{"compound": "neutral Mo atom interacting with a neutral In atom in vacuum", "system": "lowest electronic state found, relative to the separate atoms", "method": "scalar-relativistic CCSD(T)", "remark": "not checked against measurements; less sure, as one determinant describes the pair poorly", "interaction energy (1.6 Å apart) [eV]": 20.71}
{"compound": "HfZrO4", "space_group": "Pc", "system": "C on O's site, an ordered alloy, in its lowest form at each charge", "method": "DD-r2SCAN", "remark": "not checked against measurements", "relaxation volume (charge +3, Fermi level at the valence band top) [Å³]": 6.9, "relaxation volume (charge +3, Fermi level at the conduction band bottom) [Å³]": 13.4}
{"compound": "Ru(0001) (clean surface)", "system": "O atom (in MoO2; bonded to Mo, and to Ru of the surface) of the adsorbed product of the step MoO2Cl* → MoO2* + Cl* (earlier: MoO2Cl2 dissociates at its bond to Cl), coverage 0.99 per nm²", "method": "r2SCAN+rVV10", "remark": "the product may have lower forms", "bond length O-Mo [Å]": 1.81, "bond length O-Ru (to the surface) [Å]": 2.06, "height above the adsorbate-free surface's top heavy atom [Å]": 2.1}
{"compound": "InGaZnO₄ with an amorphous structure", "system": "O atom (bonded to 2 In, 1 Ga and 1 Zn; 3.42 Å from the defect) at an O vacancy holding one H (charge -1; as H on metal; the missing O was bonded to 3 In and 1 Ga; nearest metals Ga at 1.5 Å, Zn at 1.9 Å, Ga at 2.2 Å, Zn at 3.2 Å and Ga at 3.3 Å)", "method": "LAK on r2SCAN geometries", "remark": "such values missed their lab check; a learned potential made the glass; metals trap two of the electrons, and in HSE06 such forms are almost never as stable as charge +1; the sign means little, as η is near 1", "quadrupole coupling C_Q of ¹⁷O [MHz]": -2.10}
{"compound": "α-cristobalite SiO2(101) with 4.9 single silanols per nm²", "system": "surface O atom (bonded to H and Si, and to W of the adsorbate; donating an H bond to O; level with the adsorbate-free surface's top heavy atom) beside intact adsorbed WOF4, coverage 0.61 per nm²", "method": "r2SCAN ΔSCF on r2SCAN+rVV10 geometries", "remark": "its lab check passed, but had no case like this", "core-level O 1s binding energy (from the vacuum level of the adsorbate-free surface, calibrated to one measured line) [eV]": 539.37, "core-level O 1s binding-energy shift (relative to the substrate's own line) [eV]": 1.39, "initial-state part of the O 1s shift (relative to the substrate's own line) [eV]": 1.14, "final-state (screening) part of the O 1s shift (relative to the substrate's own line) [eV]": 0.25}
{"compound": "O vacancy occupied by a single H atom in amorphous In-Ga-Zn-O (In:Ga:Zn = 2:1:3)", "system": "mean over sites", "method": "HSE06", "remark": "a learned potential made the glass; not checked against measurements; leaves out levels buried in the valence band, so may be too shallow; some of its traps are shallow in r2SCAN, and may ionise in a larger cell", "filled Kohn-Sham defect level relative to the conduction band minimum (charge -1) [eV]": -0.64}
{"compound": "diamond cubic elemental silicon", "system": "substitutional Cd (CdSi), charge 0, spin 1, about C3v symmetry, nucleus: Si with 4 Si at 2.31 to 2.36 Å, 2.31 Å from the atom with the most spin, mean of 3 alike", "method": "PBEsol on HSE06 geometries", "remark": "the ground state is unsure; the isotropic part lacks core polarization", "isotropic ²⁹Si hyperfine coupling a [MHz]": 2.16, "axial ²⁹Si hyperfine coupling b (A∥ = a + 2b) [MHz]": -0.71}
{"compound": "wurtzite GaN with Li on 8.33% of the cation sites and P on 8.33% of the cation sites", "system": "stress-free, one quasi-random Ga40Li4P4N48 cell", "method": "LDA", "remark": "not checked against measurements", "lattice constant a [Å]": 3.134, "lattice constant c [Å]": 5.116}
{"compound": "neutral S atom interacting with a neutral Au atom in vacuum", "system": "lowest electronic state found, relative to the separate atoms", "method": "scalar-relativistic r2SCAN", "remark": "not checked against measurements", "interaction energy (1.3 Å apart) [eV]": 31.08, "interaction energy (1.4 Å apart) [eV]": 18.31, "interaction energy (1.5 Å apart) [eV]": 9.999, "interaction energy (1.6 Å apart) [eV]": 4.636, "interaction energy (1.8 Å apart) [eV]": -0.837, "interaction energy (2 Å apart) [eV]": -2.664}
{"compound": "hydrogenated a-SiC containing 42 atom % H (Si₄₀C₄₄H₆₀ supercell)", "system": "reaction Si-CH3 + NH3 → Si-NH2 + CH4 of one molecule with one Si-CH3 bond, at one 1.89 Å bond picked as typical, with the attacked Si bonded to 4 C, and the leaving C to 3 H and 1 Si at angles of 104°, 109° and 122° to the bond, before the molecule comes", "method": "r2SCAN+rVV10", "remark": "the glass is a bond-switching model", "Bader charge of the attacked Si [e]": 2.79, "Bader charge of the leaving C [e]": -0.72}
{"compound": "reaction MoH2Cp2* → MoHCp2* + H* on Mo(110) precovered with 11.4 NH per nm²", "system": "1.75 nm² cell", "method": "rev-vdW-DF2", "remark": "this method missed its lab check on clean surfaces' barriers; it binds differently on the clean surface", "energy of the transition state less that on the clean surface, both relative to the gas [eV]": 5.22}
{"compound": "non-crystalline In–Ga–Zn oxide with [In]:[Ga]:[Zn] = 10:1:1", "system": "In atom (bonded to 6 O; 2.46 Å from the defect) at interstitial H (charge -1; as a hydroxyl; nearest metals In at 2.4 Å, In at 2.5 Å, In at 2.6 Å, In at 2.9 Å and In at 3.1 Å)", "method": "r²SCAN", "remark": "not checked against measurements; a learned potential made the glass; it may ionize in a larger cell; metals trap two of the electrons, and in HSE06 such forms are almost never as stable as charge +1; without the cell's charged background, about 0.2 eV higher per unit of positive charge; with the core hole its sign may differ", "initial-state In 1s binding-energy shift (relative to its element's mean in the defect-free film) [eV]": -0.34, "initial-state In 1s binding-energy shift (relative to the same atom without the defect) [eV]": -0.28}
{"compound": "NiAl (nickel monoaluminide)", "space_group": "#221", "system": "unsupported 1.07-nm-thick nanosheet with (111) faces, made, 13 atomic layers, both faces Al-terminated, with 7.1 F atoms/nm² adsorbed in an ordered layer on the top face", "method": "PBEsol on rescaled r2SCAN geometries", "remark": "this method missed its lab check on elements' work functions", "work function (mean of the top and bottom faces) [eV]": 5.93}
{"compound": "bare Cu(111)", "system": "reaction Hf(OtBu)4 → C16H35HfO4* + H* (by C-H scission; Hf(OtBu)4 = tetrakis(tert-butoxo)hafnium) at a full inhibitor layer of aniline (bound by aniline → C6H6N* + ½ H2; 5.4 per nm²), less one molecule per cell,, 1.48 nm² cell, gas at 10 Pa", "method": "transition-state theory on r2SCAN+rVV10", "remark": "not checked against measurements; with estimated vibrations", "Arrhenius activation energy of the reaction from the adsorbed state (250 °C) [eV]": 2.77, "log10 of the prefactor of the reaction from the adsorbed state in s⁻¹ (250 °C)": 11.6, "log10 of the rate constant of the reaction from the adsorbed state in s⁻¹ (250 °C)": -15.1, "log10 of the reverse rate constant in s⁻¹ (250 °C)": 8.5, "log10 of the reaction probability per collision (250 °C)": -29.0}
{"compound": "iodine atom replacing sulfur in a free-standing 1T-HfS₂ monolayer", "method": "HSE06", "remark": "a shallow level, mostly set by the cell's size; depends on the cell's size; such values missed their lab check", "transition level above valence band (+1/0) [eV]": 1.90, "transition level below conduction band (+1/0) [eV]": 0.29, "transition level relative to the vacuum level (+1/0) [eV]": -5.16}
{"compound": "gas-phase dissociative ionization e⁻ + iPr-fmd → CH3CHNCHNCH(CH3)2⁺ + CH3 + 2 e⁻", "system": "parent molecule: the neutral radical of the N,N'-diisopropylformamidinato ligand", "method": "B2GP-PLYP-D3(BJ)//ωB97X-D3(BJ)", "remark": "not checked against measurements", "thermochemical threshold energy at 0 K [eV]": 9.41}
{"compound": "sapphire (aluminum(III) oxide)", "system": "H interstitial defect adjacent to a substitutional Mg impurity at the Al site (Hᵢ–Mg_Al), charge +2, spin 1, about C1 symmetry", "method": "PBEsol on HSE06 geometries", "net spin on all the Al atoms [electrons]": -0.02, "net spin on all the H atoms [electrons]": 0.00, "net spin on all the Mg atoms [electrons]": 0.00, "net spin on all the O atoms [electrons]": 2.02}
{"compound": "CF₂ adsorbate on a bare β-Ga₂O₃(010) slab", "system": "coverage 0.73 per nm², reacted: split into CF (on Ga and O) and F (on Ga), 1 C-F bond opened", "method": "RPBE-D3//r2SCAN+rVV10", "remark": "not checked against measurements; the surface is metastable, as it has a lower form; other products may be lower", "reactive adsorption energy from the gas (negative if exothermic) [eV]": -3.85}
{"compound": "LiRh₃", "space_group": "#44", "system": "r2SCAN structure, axes a < c < b", "method": "r2SCAN+SOC", "product ρλ of resistivity and mean free path (constant mean free path, along a) [×10⁻¹⁶ Ω m²]": 4.68, "product ρλ of resistivity and mean free path (constant mean free path, along b) [×10⁻¹⁶ Ω m²]": 10.3, "product ρλ of resistivity and mean free path (constant mean free path, along c) [×10⁻¹⁶ Ω m²]": 7.11, "product ρλ of resistivity and mean free path (constant mean free path, from the conductivity's mean over directions) [×10⁻¹⁶ Ω m²]": 6.64}
{"compound": "gas-phase reaction InMe2(OiPr) + HF → InMe2F + iPrOH", "method": "ωB97M-V//PBE0-D3(BJ)", "remark": "not checked against measurements", "reaction enthalpy at 298 K [kJ/mol]": -45.1, "Gibbs energy of reaction at 298 K and 1 bar [kJ/mol]": -55, "Gibbs energy of reaction at 500 K and 1 bar [kJ/mol]": -63, "Gibbs energy of reaction at 700 K and 1 bar [kJ/mol]": -71}
{"compound": "neutral Fe atom interacting with a neutral Hf atom in vacuum", "system": "lowest electronic state found, relative to the separate atoms", "method": "scalar-relativistic r2SCAN", "remark": "not checked against measurements; lacks spin-orbit coupling, which matters here", "interaction energy (1 Å apart) [eV]": 117.3, "interaction energy (1.1 Å apart) [eV]": 67.20, "interaction energy (1.2 Å apart) [eV]": 37.43, "interaction energy (1.3 Å apart) [eV]": 19.62, "interaction energy (1.4 Å apart) [eV]": 9.146, "interaction energy (1.5 Å apart) [eV]": 3.199}
{"compound": "neutral Cr atom interacting with a neutral Ir atom in vacuum", "system": "lowest electronic state found, head-on collision, by centre-of-mass energy", "method": "scalar-relativistic r2SCAN", "remark": "not checked against measurements; lacks spin-orbit coupling, which matters here", "distance of closest approach (at 1 eV) [Å]": 1.638, "distance of closest approach (at 3 eV) [Å]": 1.571, "distance of closest approach (at 10 eV) [Å]": 1.441, "distance of closest approach (at 30 eV) [Å]": 1.275, "distance of closest approach (at 100 eV) [Å]": 1.058}
{"compound": "gas-phase dissociation i-C3F7CN → i-C3F7 + CN", "system": "parent molecule: heptafluoroisobutyronitrile", "method": "ωB97M-V//ωB97X-D3(BJ)", "remark": "not checked against measurements", "bond dissociation energy at 0 K [eV]": 4.91}
{"compound": "YB₆ (yttrium hexaboride)", "space_group": "#221", "system": "r2SCAN structure", "method": "LAK + Boltzmann transport with a constant mean free path", "remark": "not checked against measurements", "transverse orbital magnetoresistance Δρ/ρ (averaged over three axes, with field times mean free path at 100 T nm) [%]": 0.97, "transverse orbital magnetoresistance Δρ/ρ (averaged over three axes, with field times mean free path at 1000 T nm) [%]": 14, "longitudinal orbital magnetoresistance Δρ/ρ (averaged over three axes, with field times mean free path at 100 T nm) [%]": 1.1, "longitudinal orbital magnetoresistance Δρ/ρ (averaged over three axes, with field times mean free path at 1000 T nm) [%]": 14}